DFT results

## TiKS$_{2}$ in No. 160
r²SCAN results
density of states within about 0.4 eV of the Fermi energy: 0.640 states/eV per atom

## ordered Ba$_{0.5}$Sr$_{0.5}$O in No. 187, (11-20) face, 9.1-Å-thick slab
HSE06 results
ionisation energy: 2.9 eV

## AuRh$_{2}$Y$_{4}$, (10-11)-cut slab, about 12 Å thick, orientation given in the ordered crystal's axes, with lanthanum in place of the outermost yttrium
r²SCAN results
work function Φ: 2.5 eV

## FeBiLa$_{2}$O$_{6}$ in No. 146, neutral copper interstitial defect, 30-atom supercell, referenced to the pure elements
PBEsol results
defect formation energy: 1.8 eV

## LiBa2AlS4 in P21/m, P substituting for S (site 1 of 3), 1 in 16
HSE06 results
remark: doubtful
calculated largest eigenvalue gap in the neighborhood of the Fermi level: 1.468 eV

## W$_{2}$Ti in No. 139, (001) face, 14.2-Å-thick slab
HSE06 results
work function Φ: 4.0 eV

## Al$_{3}$RaBa$_{2}$Si$_{3}$H$_{3}$ in No. 146
PET-MAD-S 1.6 (machine-learned potential) results
B$_{0}$: 49 GPa

## InScS$_{2}$ in No. 194, (11-20) face, 5.5-Å-thick slab
r²SCAN results
surface energy per unit area: 0.7 J/m^2

## SnTa$_{2}$O$_{6}$ in No. 15
MGGAC results
calculated largest eigenvalue gap in the neighborhood of the Fermi level: 2.311 eV
calculated occupied-unoccupied gap: 2.311 eV

## InPd$_{7}$ in No. 225
r2SCAN-L results
density of states within about 0.4 eV of the Fermi energy: 1.187 states/eV per atom

## ZrIBr$_{2}$ in No. 63
SevenNet-0 (machine-learned potential) results
remark: doubtful: it includes the strain energy of another functional's geometry
enthalpy of formation: -1.4 eV per atom

## Nb$_{2}$Ba$_{2}$O$_{7}$ in No. 4, scandium substituting for barium (12-fold site), 1 of 8 replaced
vdW-DF-C09 results
remark: doubtful
net spin magnetic moment per cell: 0.319 Bohr magnetons
highest spin moment of any atom: 0.066 Bohr magnetons